DFT results

crystal & space group & system & functional & remark & result & experiment \\
\hline
AlNbO4 & Imm2 & - & DFT-PBE & doubtful & harmonic mean of the directional hole effective masses 1.691 m0 & - \\
WMo3O12 & Pm & +1.5% biaxial strain in (001), no Poisson relaxation & rev-vdW-DF2 & doubtful & harmonic mean of the directional hole effective masses 1.809 m0 & - \\
GaAlN2 & Cm & - & DFT (LDA) & - & harmonic mean of the directional hole effective masses 0.595 m0 & - \\
Pb2TiSnO6 & P4/mmm & 3 GPa & DFT-PBE & doubtful & harmonic mean of the directional hole effective masses 0.492 m0 & - \\
CdZn5S3Se3 & P3m1 & shear strain of +0.75% between the [1-100] and [11-20] directions & DFT-PBE & - & harmonic mean of the directional hole effective masses 0.356 m0; energy relative to the unstrained structure 0.121 meV atom⁻¹; stress in shear 0.225 GPa & - \\
KH2PO3S & Cm & ε_biax = +1% in the (010) plane & DFT (LDA) & doubtful & harmonic mean of the directional hole effective masses 8.612 m0 & - \\
WMo3S8 & P-6m2 & +1.5% uniaxial deformation along [11-20] & optB88-vdW & - & harmonic mean of the directional hole effective masses 0.699 m0 & - \\
Si5GeN8 & Pm & -2.4% uniaxial deformation along [010] & GFN1-xTB (tight binding) & - & harmonic mean of the directional hole effective masses 1.911 m0; energy relative to the unstrained structure 6.758 meV atom⁻¹; uniaxial stress σ (positive in tension) -7.863 GPa & - \\
Al2SnWO8 & Cm & shear strain of +2.25% between the [100] and [010] directions & DFT-PBE & doubtful & harmonic mean of the directional hole effective masses 5.284 m0 & - \\
chalcopyrite copper aluminum sulfide & I-42d & - & DFT-PBEsol & - & harmonic mean of the directional hole effective masses 0.631 m0 & hole mass 1.1 m_e (single crystal, heavy holes, topmost valence band V1, from exciton translation mass 1.0-1.3, exciton reflectivity analysis) \\
TiSi2O6 & C222 & at the lattice parameters of Si2GeO6 & DFT-PBEsol & - & harmonic mean of the directional hole effective masses 2.002 m0 & - \\
GeSc2Se2Te2 & Imm2 & - & DFT-PBEsol & doubtful: the gap is so narrow that the bands may be inverted & harmonic mean of the directional hole effective masses 0.246 m0 & - \\